- RhAl (CsCl prototype), Σ5 (310)[001] symmetric tilt GB, Mg on Al site, solute swapped for an Al atom 1.9 Å from the plane of the boundary, one per 0.84 nm² of boundary area: DFT-r2SCAN (remark: not checked against measurements) segregation energy from substitutional solution in the RhAl bulk (negative when the solute is bound) 0.18 eV